Within r²SCAN+D3(BJ), a freestanding sheet of Bi2OS2 (space group No. 12) (2L) is found to have a mean electron effective mass of 1.18 electron masses.
ZrTi2Sn2S10 (space group No. 12) was studied in r²SCAN+D3(BJ), where its mean electron effective mass equals 0.61 electron masses.
Within TASK, ordered Ba0.5Ca0.5MoO4 (space group No. 82) (remark: doubtful) is found to have a mean electron effective mass of 3.74 electron masses.
SrCaMgP2 (space group No. 36) was studied in rev-vdW-DF2, where its mean electron effective mass equals 0.33 electron masses.
Within PBEsol, AgZnPSO3 (space group No. 1) is found to have a mean electron effective mass of 0.34 electron masses.
MoTlOCl4 (space group No. 5) was studied in MS-PBEl (remark: doubtful), where its mean electron effective mass equals 1.39 electron masses.
Within MS0, a freestanding sheet of hafnium molybdate (HfMo2O8) (space group No. 164) (2L) is found to have a mean electron effective mass of 0.68 electron masses.
A freestanding sheet of Sn3ZnO4 (space group No. 38) (2L) was studied in r²SCAN+D3(BJ), where its mean electron effective mass equals 0.72 electron masses.